DFT results

V4ZrBa5O15 (space group #1); PBE+U; volume: 13.4 Å³/atom